Crystal & Symmetry & Case & Theory & Result \\
\hline
calcium nickel silver germanide (CaNiAgGe) & P4/nmm, No. 129 & - & r2SCAN & volume per atom 20 Å³ per atom \\
Ir3CoRh4Mn4Si4 & P-43m, No. 215 & - & PBEsol & magnetization M 1.2 Bohr magnetons per atom \\
NaHF2 & Pnnm, No. 58 & Hg atom occupying a Na lattice site, substituted fraction x = 1/8 & AM05 & net spin magnetic moment per cell 1 Bohr magnetons; maximum site-projected spin moment 0.565 Bohr magnetons \\
Ca-La-Zn compound CaLa2Zn3 & P4/mmm, No. 123 & Cd atom occupying a Zn lattice site (next to 4 Ca and 4 La), substituted fraction x = 1/12 & r2SCAN & N(E) within ~0.4 eV of EF 0.760 states/eV per atom \\